The Ga(Al)-O(i) associate in alpha-Al2O3 (q = -2) was studied in r²SCAN, where its Al Bader charge (one atom, 2.8 Å from the defect center) equals 2.51 e, its O Bader charge (one atom, 3.2 Å from the defect center) equals -1.57 e, its O Bader charge (one atom, 3.4 Å from the defect center) equals -1.67 e, its O Bader charge (one atom, 3.7 Å from the defect center) equals -1.61 e, its Al Bader charge (one atom, 3.7 Å from the defect center) equals 2.52 e and its O Bader charge (one atom, 3.8 Å from the defect center) equals -1.68 e.
The C(N)-Va(N) associate in wurtzite AlN (space group P6_3mc) (q = 0) was studied in r²SCAN, where its Al Bader charge (one atom, 1.2 Å from the defect center) equals 2.17 e, its Al Bader charge (one atom, 2.0 Å from the defect center) equals 2.07 e, its mean Bader charge per atom for 2 Al atoms lying 2.5 Å from the defect center equals 2.37 e, its mean Bader charge per atom for 3 N atoms lying 2.7 Å from the defect center equals -2.40 e, its mean Bader charge per atom for 2 Al atoms lying 3.0 Å from the defect center equals 1.81 e and its Al Bader charge (one atom, 3.3 Å from the defect center) equals 2.37 e.